DFT results

DFT (PBEsol) gives Ba3Sc4O9 in R-3 an isotropically averaged refractive index n(λ → ∞) of 2.183 and a refractive index difference n_e − n_o of 0.069.